{"formula": "monoclinic HfTiCo2Sb2", "sg": "Pm", "xc": "r²SCAN shifted to the HSE06 gap", "n (λ = 589 nm, E nearly ⊥ ab)": 6.23, "589 nm refractive index along an indicatrix axis inclined at 5° to a": 6.35, "RI at 589 nm (along b)": 6.35}
{"formula": "monoclinic Li4FeAlO6", "sg": "C2", "xc": "r²SCAN+U shifted to the HSE06 gap", "refractive index n for 589 nm light polarised normal to (001)": 2.40, "RI at 589 nm (along b)": 2.64, "n (E ∥ a, λ = 589 nm)": 2.64}
{"formula": "monoclinic NaScAt4", "sg": "P2/m", "xc": "r²SCAN+rVV10 shifted to the HSE06 gap", "n (λ = 589 nm, E at 40° to c)": 2.39, "589 nm refractive index along an indicatrix axis inclined at 42° to a": 2.54, "RI at 589 nm (along b)": 2.68}
{"formula": "monoclinic MoS2Br12", "sg": "C2/m", "xc": "r²SCAN+U+rVV10 shifted to the HSE06 gap", "589 nm refractive index along an indicatrix axis inclined at 21° to a": 2.55, "RI at 589 nm (along b)": 2.77, "n (λ = 589 nm, E at 17° to c)": 3.17}
{"formula": "tetragonal Rb2VCl5F", "sg": "I4mm", "xc": "r²SCAN+U+rVV10 shifted to the HSE06 gap", "ordinary index no at 589 nm (E ⊥ c)": 1.86, "refractive index for 589 nm light polarised parallel to the c-axis": 1.91}
{"formula": "triclinic C16H13BrO", "sg": "P-1", "xc": "r²SCAN+rVV10 shifted to the HSE06 gap", "refractive index at 589 nm in a direction 8° from the b axis": 1.61, "589 nm refractive index along an indicatrix axis inclined at 5° to a": 1.94, "n (λ = 589 nm, E nearly ⊥ ab)": 2.31}
{"formula": "hexagonal RbScO2", "sg": "P6_3/mmc", "xc": "r²SCAN shifted to the HSE06 gap", "ordinary index no at 589 nm (E ⊥ c)": 1.95, "refractive index for 589 nm light polarised parallel to the c-axis": 1.87}
{"formula": "orthorhombic TlMn2Cl5", "sg": "Cmcm", "xc": "r²SCAN+U+rVV10 shifted to the HSE06 gap", "n (E ∥ a, λ = 589 nm)": 1.98, "RI at 589 nm (along b)": 1.95, "refractive index for 589 nm light polarised parallel to the c-axis": 1.97}
{"formula": "orthorhombic CuNiSbSe3", "sg": "P2_12_12_1", "xc": "r²SCAN shifted to the HSE06 gap", "n (E ∥ a, λ = 589 nm)": 4.01, "RI at 589 nm (along b)": 4.52, "refractive index for 589 nm light polarised parallel to the c-axis": 4.84}
{"formula": "monoclinic CsAgInBr6", "sg": "C2", "xc": "r²SCAN+rVV10 shifted to the HSE06 gap", "589 nm refractive index along an indicatrix axis inclined at 16° to a": 1.80, "n (λ = 589 nm, E at 21° to c)": 2.15, "refractive index n for 589 nm light polarised nearly perpendicular to (010)": 2.97}
{"formula": "triclinic C7H7Cl2NO2S", "sg": "P-1", "xc": "r²SCAN+rVV10 shifted to the HSE06 gap", "589 nm refractive index along an indicatrix axis inclined at 49° to a": 1.57, "n (λ = 589 nm, E at 18° to c)": 1.87, "refractive index at 589 nm in a direction 41° from the b axis": 2.00}
{"formula": "Rb3AuS2", "sg": "R-3c", "xc": "r²SCAN+rVV10 shifted to the HSE06 gap", "ordinary index no at 589 nm (E ⊥ c)": 1.86, "refractive index for 589 nm light polarised parallel to the c-axis": 2.19}
{"formula": "C14H18BrNO3", "sg": "P-1", "xc": "r²SCAN+rVV10 shifted to the HSE06 gap", "589 nm refractive index along an indicatrix axis inclined at 39° to a": 1.55, "refractive index at 589 nm in a direction 49° from the b axis": 1.74, "n (λ = 589 nm, E at 25° to c)": 1.87}
{"formula": "triclinic Fe6OF11", "sg": "P1", "xc": "r²SCAN+U shifted to the HSE06 gap", "n (λ = 589 nm, E at 28° to c)": 1.62, "589 nm refractive index along an indicatrix axis inclined at 41° to a": 1.64, "refractive index at 589 nm in a direction 37° from the b axis": 1.79}
{"formula": "orthorhombic BaPuO3", "xc": "r²SCAN shifted to the HSE06 gap", "n (E ∥ a, λ = 589 nm)": 2.22, "RI at 589 nm (along b)": 2.27, "refractive index for 589 nm light polarised parallel to the c-axis": 2.23}
{"formula": "rhombohedral Ba2ScWO6", "sg": "R-3m", "xc": "r²SCAN+U shifted to the HSE06 gap", "ordinary index no at 589 nm (E ⊥ c)": 2.07, "refractive index for 589 nm light polarised parallel to the c-axis": 2.08}
{"formula": "triclinic C14H8CuN6O2", "sg": "P-1", "xc": "r²SCAN+rVV10 shifted to the HSE06 gap", "589 nm refractive index along an indicatrix axis inclined at 46° to a": 1.56, "n (λ = 589 nm, E at 24° to c)": 2.18, "refractive index at 589 nm in a direction 39° from the b axis": 2.37}
{"formula": "monoclinic SrTe2F10", "sg": "C2/c", "xc": "r²SCAN+rVV10 shifted to the HSE06 gap", "589 nm refractive index along an indicatrix axis inclined at 10° to a": 1.61, "RI at 589 nm (along b)": 1.67, "n (λ = 589 nm, E nearly ⊥ ab)": 1.70}
{"formula": "orthorhombic BaInAsO", "sg": "Pmc2_1", "xc": "r²SCAN+rVV10 shifted to the HSE06 gap", "n (E ∥ a, λ = 589 nm)": 3.35, "RI at 589 nm (along b)": 2.69, "refractive index for 589 nm light polarised parallel to the c-axis": 2.48}
{"formula": "trigonal Mg2ZnSb2", "sg": "P3m1", "xc": "r²SCAN shifted to the HSE06 gap", "ordinary index no at 589 nm (E ⊥ c)": 4.60, "refractive index for 589 nm light polarised parallel to the c-axis": 5.02}
{"formula": "orthorhombic Fr2Sb3", "sg": "Fmmm", "xc": "r²SCAN+rVV10 shifted to the HSE06 gap", "n (E ∥ a, λ = 589 nm)": 2.65, "RI at 589 nm (along b)": 2.42, "refractive index for 589 nm light polarised parallel to the c-axis": 2.59}
{"formula": "tetragonal Sr2NiH5", "sg": "I4mm", "xc": "r²SCAN shifted to the HSE06 gap", "ordinary index no at 589 nm (E ⊥ c)": 1.76, "refractive index for 589 nm light polarised parallel to the c-axis": 2.85}
{"formula": "rhombohedral Cs4La3PuS8", "sg": "R-3m", "xc": "r²SCAN+rVV10 shifted to the HSE06 gap", "ordinary index no at 589 nm (E ⊥ c)": 2.19, "refractive index for 589 nm light polarised parallel to the c-axis": 2.08}
{"formula": "C4H10N12O2", "sg": "Cc", "xc": "r²SCAN+rVV10 shifted to the HSE06 gap", "589 nm refractive index along an indicatrix axis inclined at 36° to a": 1.64, "RI at 589 nm (along b)": 1.84, "n (λ = 589 nm, E at 33° to c)": 1.88}
{"formula": "tetragonal CuMg30TiO32", "sg": "P4/mmm", "xc": "r²SCAN+U shifted to the HSE06 gap", "ordinary index no at 589 nm (E ⊥ c)": 1.70, "refractive index for 589 nm light polarised parallel to the c-axis": 1.74}
{"formula": "rhombohedral MgHgSeS", "sg": "R3m", "xc": "r²SCAN+rVV10 shifted to the HSE06 gap", "ordinary index no at 589 nm (E ⊥ c)": 2.66, "refractive index for 589 nm light polarised parallel to the c-axis": 2.72}
{"formula": "tetragonal CaMn6SiO12", "sg": "I4_1/acd", "xc": "r²SCAN+U shifted to the HSE06 gap", "ordinary index no at 589 nm (E ⊥ c)": 2.40, "refractive index for 589 nm light polarised parallel to the c-axis": 2.43}
{"formula": "monoclinic AmGe2VO7", "sg": "C2", "xc": "r²SCAN+U shifted to the HSE06 gap", "refractive index for 589 nm light polarised parallel to the c-axis": 1.89, "RI at 589 nm (along b)": 1.97, "index of refraction for 589 nm light polarized perpendicular to the bc-plane": 2.00}
{"formula": "GdFe(CN)6·4H2O", "sg": "Cmcm", "xc": "r²SCAN+rVV10 shifted to the HSE06 gap", "n (E ∥ a, λ = 589 nm)": 1.70, "RI at 589 nm (along b)": 1.68, "refractive index for 589 nm light polarised parallel to the c-axis": 1.68}
{"formula": "trigonal LaPtAlO6", "sg": "P312", "xc": "r²SCAN shifted to the HSE06 gap", "ordinary index no at 589 nm (E ⊥ c)": 1.99, "refractive index for 589 nm light polarised parallel to the c-axis": 1.94}
{"formula": "monoclinic ZrTiRh2Sb2", "sg": "Pm", "xc": "r²SCAN shifted to the HSE06 gap", "refractive index n for 589 nm light polarised normal to (001)": 5.05, "n (E ∥ a, λ = 589 nm)": 5.10, "RI at 589 nm (along b)": 5.12}
{"formula": "C4N4Te", "sg": "P212121", "xc": "r²SCAN+rVV10 shifted to the HSE06 gap", "n (E ∥ a, λ = 589 nm)": 2.66, "RI at 589 nm (along b)": 2.35, "refractive index for 589 nm light polarised parallel to the c-axis": 2.21}